Computed values

Al(NH3)2Br3 [C2/m] / r2SCAN+rVV10 / effective electron mass at 4° to the a* axis 0.32 mₑ / me* along b 0.35 mₑ / me* at 4° from c 0.58 mₑ
Sr3In9Sn2 intermetallic [Immm] / r2SCAN / colour parameter L* 84 / CIELAB a* 0.00 / b* coordinate in CIELAB colour space -3 / CIELAB chroma 3
Sc6Sn2CN [P4/mmm] / r2SCAN / reflectivity at 450 nm 39 % / reflectivity at 550 nm 41 % / reflectivity at 633 nm 37 % / reflectivity at 650 nm 39 %
RbPrHgTe3 [Cmcm] / r2SCAN+rVV10 / formation energy -1.18 eV per atom
barium silver vanadium sulfide BaAgVS4 [P2_1/m] / r2SCAN+rVV10 / formation energy relative to the convex hull 45 meV/atom / cohesion energy 4.43 eV per atom / calculated density 4.26 g/cc
Hg2Tl6SeS2 [C2/m] / r2SCAN+rVV10 / Se 4p-band center vs. VBM (occupied states) -2.43 eV / occupation n_3p per S atom 4.6 / S 3p-band center vs. VBM (occupied states) -2.63 eV
CaMg14Zr intermetallic [P4/mmm] / r2SCAN / Ca-site Vzz 0.26 ×10²¹ V/m² / EFG asymmetry (Ca) 0.00 / absolute value of eQV_zz/h at the calcium nucleus 0.259 MHz / highest NQR transition frequency for Ca 0.056 MHz / Zr-site Vzz -0.71 ×10²¹ V/m² / EFG asymmetry (Zr) 0.00
potassium calcium bismuth chloride KCa2BiCl8 [P2/m] / r2SCAN shifted to the HSE06 gap with spin–orbit coupling / absorption threshold for vertical transitions at α = 1 μm⁻¹ 3.71 eV / calculated absorption threshold measured from the band-gap energy 0.02 eV / absorption threshold for vertical transitions at α = 10 μm⁻¹ 3.78 eV / direct absorption coefficient at 589 nm 0.00 per μm / ideal solar cell efficiency for a 0.5 μm thick absorber with direct absorption only 0.5 %
Sr3TeSe2 [Immm] / r2SCAN+rVV10 / formation energy -2.25 eV per atom
strontium lanthanum silver selenide SrLaAgSe3 [Pnma] / r2SCAN+rVV10 / shear modulus 23.8 GPa / E 61.0 GPa / Poisson's ratio (μ) 0.28 / calculated density 5.79 g/cc / bulk modulus 45.9 GPa / universal anisotropy index A^U 0.34
Dy4BIBr4 [C2/m] / r2SCAN+rVV10 / B-site Vzz -0.11 ×10²¹ V/m² / EFG asymmetry (B) 0.95 / absolute value of eQV_zz/h at the boron nucleus 0.111 MHz / highest NQR transition frequency for B 0.064 MHz / I-site Vzz -18.2 ×10²¹ V/m² / EFG asymmetry (I) 0.75
BaCu2RhF8 [C2/m] / r2SCAN+U / occupation n_2p per F atom 5.6 / occupied F 2p band center relative to the Fermi level -5.50 eV
AuIrS2 [R-3m] / r2SCAN / formation energy relative to the convex hull 0.0 meV/atom / cohesion energy 4.55 eV per atom / calculated density 9.79 g/cc / ΔEf with SOC -0.431 eV per atom
C18H20CuN2O10S2 [P-1] / r2SCAN+rVV10 shifted to the HSE06 gap / n∞ 1.72 / electronic contribution to the dielectric constant 2.97 / index of refraction at 589 nm 1.76 / long-wavelength birefringence 0.338 / birefringence at 589 nm 0.370 / νd 30
CsYSnI6 [P312] / r2SCAN+rVV10 / Y–I nearest-neighbor distance 3.03 Å / Sn–I nearest-neighbor distance 3.16 Å / Cs–I nearest-neighbor distance 3.75 Å
lithium gold bromide LiAuBr2 [R-3m] / r2SCAN+rVV10 / ab-plane hole mass 1.7 mₑ / mh* (∥ c) 1.2 mₑ